Calculated properties

crystal & case & theory & remark & result \\
\hline
zinc-blende SiC & interstitial phosphorus atom (P$_\text{i}$) & G₀W₀@r2SCAN + r2SCAN relaxation energies & a lower state may be missing; not converged with the cell's size; not checked against measurements & transition level above valence band (+2/+1) 1.28 eV; transition level above valence band (+1/0) 1.97 eV \\
Sn on Mo's site in free-standing monolayer 2H-MoTe2 & - & dielectric-dependent range-separated hybrid r2SCAN & such values missed their lab check & transition level above valence band (+1/0) 0.49 eV; transition level below conduction band (+1/0) 1.41 eV; transition level relative to the vacuum level (+1/0) -4.91 eV; transition level above valence band (0/-1) 1.01 eV; transition level below conduction band (0/-1) 0.89 eV; transition level relative to the vacuum level (0/-1) -4.39 eV \\